At the transition-state theory with Eckart tunneling on PW6B95-D3(BJ)//ωB97X-D3(BJ) level, the gas-phase protolysis Ir(MeCp)(chd) + HCl → Ir(chd)Cl + MeCpH (MeCpH: 1-methylcyclopentadiene, chd: 1,3-cyclohexadiene) (remark: the same calculation in ωB97M-V missed its lab check on rates) shows a log10 rate constant (cm3 molecule-1 s-1, 100 °C, high-P limit) of -29.4, a log10 rate constant (cm3 molecule-1 s-1, 200 °C, high-P limit) of -26.0, a log10 rate constant (cm3 molecule-1 s-1, 300 °C, high-P limit) of -23.8 and a log10 rate constant (cm3 molecule-1 s-1, 400 °C, high-P limit) of -22.3.
According to transition-state theory with Eckart tunneling on PW6B95-D3(BJ)//ωB97X-D3(BJ), the gas-phase protolysis SnCl4 + CH3OH → Sn(CH3O)Cl3 + HCl (remark: the same calculation in ωB97M-V missed its lab check on rates) has a log10 rate constant (cm3 molecule-1 s-1, 100 °C, high-P limit) of -21.2, a log10 rate constant (cm3 molecule-1 s-1, 200 °C, high-P limit) of -19.6, a log10 rate constant (cm3 molecule-1 s-1, 300 °C, high-P limit) of -18.5 and a log10 rate constant (cm3 molecule-1 s-1, 400 °C, high-P limit) of -17.8.